Computed values

formula	system	theory	remark	result
half-OH, half-H terminated Si(100)-(2×1) surface (one of each per dimer, every OH on the same side of the row) with F in place of 3.4 OH per nm²	1.18 nm² cell	r2SCAN+rVV10	from a provisional projection	⟨ICOHP⟩ of intact Si–Si back bonds, before modification, surface Si sites taking up 1 added F -5.38 eV; post-modification mean ICOHP of surviving Si-Si back bonds at surface Si bonded to 1 added F -5.48 eV
beta-Ga2O3	oxygen divacancy, in its lowest form at each charge	HSE06	its two charges lie on unlike sites or axes; not checked against measurements	(+2/0) charge transition level above the VBM 2.96 eV; dε(+2/0)/dP, referenced to the VBM -15 meV/GPa; rate of change with pressure of E_C − E_T for the (+2/0) level 62 meV/GPa